Formula  Case  Theory  Remark  Energy of mixing from Na2ReI6 and Na2ReBr6 as such sheets [meV/atom]
ReNa<sub>2</sub>I<sub>3</sub>Br<sub>3</sub>  2D slab  DFT (r2SCAN)  doubtful: it includes the strain energy of another functional's geometry  2.605